When a two-dimensional (2D) nanosheet of Zr2TaSe6 (#12) (1L nanosheet) is calculated with r2SCAN, the density of electronic states g(E) within roughly 0.2 eV on either side of the Fermi level is 0.335 states/eV per atom.